Computed values

* VNiZnO₄ (C222₁): r²SCAN+U mh* along b 7.5 m_0, c-axis hole effective mass 9.4 m_0
* UIBr₃ (C2/m): r²SCAN+rVV10 mh* along b 8.4 m_0, a-axis hole mass mh,a 13 m_0
* Rb₂LiLaB₂O₆ (P2₁/c): r2SCAN a-axis hole mass mh,a 2.1 m_0, mh* along b 6.0 m_0, out-of-plane hole effective mass (⊥ ab) 7.2 m_0
* CrMoO4F (P4/nmm): r²SCAN+U m* of holes parallel to the (001) plane 2.6 m_0, c-axis hole effective mass 7.6 m_0
* Nb₃Sr₂TlO₁₀ (P4/mmm): r2SCAN m* of holes parallel to the (001) plane 2.1 m_0, c-axis hole effective mass 2.7 m_0
* KTe₂F₉ (P1̄): r²SCAN+rVV10 hole mass 17° off the a-axis 1.9 m_0, effective mass of holes in a direction inclined at 6° to [110] 4.9 m_0, m* of holes at 4° from the normal to (001) 44 m_0
* MgAg₆F₈ (R3̄): r2SCAN m* of holes parallel to the (001) plane 14 m_0, c-axis hole effective mass 15 m_0
* AgPb2IBr4 (C2/m): r²SCAN+rVV10 effective mass of holes in a direction inclined at 12° to [101] 0.77 m_0, mh* along b 1.4 m_0, effective mass of holes in a direction inclined at 10° to [101̄] 1.9 m_0
* GaCu₂Cl₆ (P1̄): r²SCAN+rVV10 hole mass 14° off the a-axis 1.6 m_0, mh* (14° from b*) 4.6 m_0, m* of holes at 4° from the normal to (001) 27 m_0
* PuAcCaO₆ (P3̄1c): r2SCAN m* of holes parallel to the (001) plane 6.5 m_0, c-axis hole effective mass 1.3 m_0
* NpCe₂Tl₂S₆ (C2/m): r²SCAN+rVV10 mh* along b 18 m_0, a-axis hole mass mh,a 21 m_0
* MnMgLi₂F₆ (R3): r²SCAN+U c-axis hole effective mass 14 m_0
* Li2BaZrS4 (I-42m): r2SCAN m* of holes parallel to the (001) plane 1.4 m_0, c-axis hole effective mass 1.0 m_0
* RuNiNa₄O₆ (C2): r²SCAN+U mh at 9° to the (100) plane normal 6.8 m_0, mh* along b 12 m_0, hole eff. mass (9° from c) 31 m_0
* CdBa₂Si₂O₇ (P4̄2₁m): r2SCAN m* of holes parallel to the (001) plane 4.3 m_0, c-axis hole effective mass 1.6 m_0
* RbNa(O2)2 (P-1): r2SCAN effective mass of holes in a direction inclined at 12° to [101̄] 6.9 m_0, effective mass of holes in a direction inclined at 11° to [111] 24 m_0